{"formula": "short-circuited Pt(111)/wurtzite Al0.67Sc0.33N(0001)/Pt(111) capacitor", "case": "8 cation planes thick, ordered alloy with zigzag chains of the rarer cation, at +1% biaxial strain, fcc Pt strained to fit the film, abrupt single-domain model", "xc": "r2SCAN+rVV10", "remark": "this method missed its lab check; includes any change in the interface's bonding", "Φn(P away from electrode) − Φn(P toward electrode) [eV]": -0.20, "thick-film-scaled change in the interfacial barrier EC − EF on ferroelectric switching (P away from minus toward the electrode) [eV]": -0.20, "effective screening length λ_eff [Å]": -0.009}
{"formula": "orthorhombic (Pca2_1) ZrO2(001) ferroelectric capacitor with N-terminated MoN(0001) electrodes at zero bias", "case": "8-cation-layer monodomain film, abrupt interfaces, NiAs-type MoN electrodes strained to match, cubic fluorite as the polarization reference", "xc": "r2SCAN+rVV10", "remark": "this method missed its lab check; the electrode is strained by up to 7.6%; an electrode reconstructed; includes any change in the interface's bonding", "Φn(P away from electrode) − Φn(P toward electrode) [eV]": -1.50, "thick-film-scaled change in the interfacial barrier EC − EF on ferroelectric switching (P away from minus toward the electrode) [eV]": -1.04, "effective screening length λ_eff [Å]": -0.085}
{"formula": "a shorted capacitor of wurtzite Al0.67Sc0.33N (0001) between Ir(110) electrodes", "case": "8 cation planes thick, ordered alloy with zigzag chains of the rarer cation, fcc Ir strained to fit the film, abrupt single-domain model", "xc": "RPBE on r2SCAN+rVV10 geometries", "remark": "the same calculation in r2SCAN+rVV10 missed its lab check; includes any change in the interface's bonding", "Φn(P away from electrode) − Φn(P toward electrode) [eV]": 0.60}
{"formula": "(001)-oriented polar orthorhombic Hf0.5Zr0.5O2 (space group Pca2_1) between short-circuited (110)-oriented tungsten electrodes", "case": "8 cation planes thick, ordered alloy, bcc W strained to fit the film, abrupt single-domain model, polarization counted from cubic fluorite, with Ti in place of all the outermost cations at its top interface, at the bottom electrode", "xc": "PBEsol on r2SCAN+rVV10 geometries", "remark": "the same calculation in r2SCAN+rVV10 missed its lab check; includes any change in the interface's bonding", "Φn(P away from electrode) − Φn(P toward electrode) [eV]": -0.23}
{"formula": "(001)-oriented polar orthorhombic HfO2 (space group Pca2_1) between short-circuited (111)-oriented silver electrodes", "case": "tFE = 8 cation layers, Ag (fcc) strained to the FE, abrupt interfaces, single domain, P referenced to Fm-3m fluorite", "xc": "LDA on r2SCAN+rVV10 geometries", "remark": "the same calculation in r2SCAN+rVV10 missed its lab check; includes any change in the interface's bonding", "Φn(P away from electrode) − Φn(P toward electrode) [eV]": 0.39}
{"formula": "short-circuited RuAl(110)/Hf0.5Zr0.5O2(001)/RuAl(110) capacitor with a ferroelectric Pca2_1 film", "case": "8 cation layers thick, ordered alloy, CsCl-type RuAl strained to match the film, abrupt interfaces, single domain, polarization relative to cubic fluorite", "xc": "PBEsol on r2SCAN+rVV10 geometries", "remark": "the same calculation in r2SCAN+rVV10 missed its lab check; includes any change in the interface's bonding", "Φn(P away from electrode) − Φn(P toward electrode) [eV]": 0.12}
{"formula": "short-circuited Al(111)/wurtzite Al0.67Sc0.33N(0001)/Al(111) capacitor", "case": "8 cation layers thick, ordered alloy with minority cations in zigzag chains, fcc Al strained to match the film, abrupt interfaces, single domain", "xc": "r2SCAN+rVV10", "remark": "this method missed its lab check; an electrode reconstructed; includes any change in the interface's bonding", "Φn(P away from electrode) − Φn(P toward electrode) [eV]": -0.16, "thick-film-scaled change in the interfacial barrier EC − EF on ferroelectric switching (P away from minus toward the electrode) [eV]": -0.16, "effective screening length λ_eff [Å]": -0.007}
{"formula": "hexagonal wurtzite AlN(0001) slab between the Al-terminated (001) surfaces of two CoAl electrodes shorted together", "case": "8 cation layers thick, CsCl-type CoAl strained to match the film, abrupt interfaces, single domain", "xc": "RPBE on r2SCAN+rVV10 geometries", "remark": "the same calculation in r2SCAN+rVV10 missed its lab check; includes any change in the interface's bonding", "Φn(P away from electrode) − Φn(P toward electrode) [eV]": -1.07}